Simulation summary

a-HfO<sub>2</sub> (6.7 OH/nm²), surface Hf atom (bonded to 6 O, and to Cl of the adsorbate; 3.2 Å below the adsorbate-free surface's top heavy atom) beside reacted SiMeCl3 (split into CH3Cl2Si (on O) and Cl (on Hf)), adsorption density 0.84 nm⁻²
functional: PBEsol ΔSCF on r²SCAN+rVV10 geometries
remark: its lab check passed, but had no case like this; one small patch, and a learned potential made the glass; other products may be lower; less sure for a transition metal in a compound
core-level Hf 4f7/2 binding-energy shift (relative to the substrate's own line): 0.25 eV